First-principles data

Formula, Symmetry, Case, Theory, Electronic density of states near the Fermi level (within about 0.2 eV) [states/eV per atom]
tetragonal CuBa2O2F2, No. 139, at p = 8 GPa, TM, 0.102